Calculated properties

We ran RPBE ΔSCF on r2SCAN+rVV10 geometries on a surface Cu atom (bonded to 9 Cu, and to W of the adsorbate; 0.2 Å below the adsorbate-free surface's top heavy atom) beside intact adsorbed WCl5 on clean Cu(111) surface (θ = 1.14 nm⁻²) (remark: its lab check passed, but had no case like this; may be in another magnetic state) and found that its core-level Cu 2p3/2 binding energy (from the Fermi level, calibrated to one measured line) is 932.58 eV and its core-level Cu 2p3/2 binding-energy shift (relative to the substrate's own line) is -0.23 eV.